compound & experiment & functional & remark & result \\
\hline
tetragonal CsAuCl$_3$(112) contacted by cubic Cu$_3$Au(110) & - & r2SCAN+rVV10 with HSE06 band edges & this method failed a lab check: a barrier's change between two metals on one substrate & electron injection barrier 0.06 eV; hole injection barrier 0.78 eV \\
RhGa/AlP(001) metal-semiconductor junction & - & r2SCAN with HSE06 band edges & this method failed its lab check & electron injection barrier 0.81 eV; hole injection barrier 1.45 eV \\
Ti2Ga3 on N-terminated diamond(111) & - & r2SCAN with HSE06 band edges & this method failed its lab check & electron injection barrier 0.85 eV; hole injection barrier 4.45 eV \\
Ni$_3$Sn$_4$/c-BN(110) metal-semiconductor junction & - & r2SCAN with HSE06 band edges & this method failed its lab check & electron injection barrier 2.36 eV; hole injection barrier 3.42 eV \\
tetragonal SnO(001) contacted by cubic TiC(100) & - & r2SCAN+rVV10 with HSE06 band edges & this method failed a lab check: a barrier's change between two metals on one substrate & electron injection barrier -0.30 eV; hole injection barrier 0.54 eV \\
trigonal Ag$_2$BaS$_2$(0001) contacted by TaN(10$\bar{1}$1) (P$\bar{6}$m2) & - & r2SCAN+rVV10 with HSE06 band edges & this method failed a lab check: a barrier's change between two metals on one substrate & electron injection barrier -0.05 eV; hole injection barrier 2.04 eV \\
Pd$_5$In$_3$/Ge(111) metal-semiconductor junction & - & r2SCAN with HSE06 band edges & this method failed its lab check & electron injection barrier 0.59 eV; hole injection barrier 0.07 eV \\
Zr$_5$Si$_3$/Ga$_2$AsSb(110) metal-semiconductor junction & - & r2SCAN with HSE06 band edges & this method failed a lab check: a barrier's change between two contacts on one III–V crystal; this method failed a lab check: a barrier's change between two nitrides or other such compounds on Si or Ge & electron injection barrier 0.14 eV; hole injection barrier 0.27 eV \\
NiGe/ZnO(000$\bar{1}$) metal-semiconductor junction & - & r2SCAN with HSE06 band edges & this method failed its lab check & electron injection barrier 0.13 eV; hole injection barrier 2.37 eV \\
ZrGa$_2$/SiGe(110) metal-semiconductor junction & - & r2SCAN with HSE06 band edges & this method failed its lab check & electron injection barrier 0.58 eV; hole injection barrier 0.46 eV \\
ScRh$_3$/SiGe(001) metal-semiconductor junction & - & r2SCAN with HSE06 band edges & this method failed its lab check & electron injection barrier 0.76 eV; hole injection barrier 0.27 eV \\
monolayer MoTe2 on Ti(10-11) & - & r2SCAN+rVV10 with HSE06 band edges & this method failed a lab check: a barrier's change between two contacts, against spectra & electron injection barrier 0.647 eV; hole injection barrier 0.729 eV \\
Hf$_5$Ga$_3$/InAlAs$_2$(001) metal-semiconductor junction & - & r2SCAN with HSE06 band edges & this method failed its lab check & electron injection barrier 0.52 eV; hole injection barrier 0.84 eV \\
Pt(001)/Y$_2$SiO$_5$(001) (X2 oxyorthosilicate structure) interface & - & r2SCAN+rVV10 with HSE06 band edges & - & electron injection barrier 4.09 eV \\
tetragonal Ba$_2$CaWO$_6$(112) contacted by cubic FeCo(110) & - & r2SCAN+rVV10 with HSE06 band edges & this method failed a lab check: a barrier's change between two metals on one substrate & electron injection barrier 0.91 eV; hole injection barrier 3.34 eV \\
cubic InP(110) contacted by cubic Cu(110) & Cu on InP: Schottky barrier for electrons 0.49 eV (single crystal, (110) face, n-type, clean UHV-cleaved surface, C-V), Schottky barrier for holes 0.85 eV ((110) face, 300 K, p-type, chemically etched surface, I-V) & r2SCAN+rVV10 with HSE06 band edges & this method failed a lab check: a barrier's change between two metals on one substrate & electron injection barrier 0.45 eV; hole injection barrier 0.93 eV \\